Compound, Symmetry, Case, Theory, Remark, Vacancy-induced change in total magnetic moment [μ_B]
Mo3P4O14, P-1, neutral Mo monovacancy (VMo), r2SCAN+U, -, 6
Cd3(BO3)2, Pnnm, neutral Cd vacancy, r2SCAN, -, 1.83
AgY4Si3As2, R-3m, neutral Y monovacancy (VY), r2SCAN, -, 0.00
Al17CuCa7Se32, P1, neutral Al monovacancy (VAl), r2SCAN, unsure, 0.00
AlCu2MgSi3AsP8, P-4, neutral Cu monovacancy (VCu), r2SCAN, -, 0.00
Ga5Pt3, I4/m, neutral Pt monovacancy (VPt), r2SCAN, -, 0.00
rhombohedral AlBiO3, R3c, neutral Bi monovacancy (VBi), r2SCAN, -, 2.83
AlGaLa2O6, R-3, neutral O monovacancy (VO), r2SCAN, -, 0.00